First-principles data

TiGeO4 (space group No. 65), +0.75% [001] uniaxial strain | r2SCAN meta-GGA | energy relative to the unstrained cell: 0.694 meV/atom | uniaxial stress, positive in tension: 3.150 GPa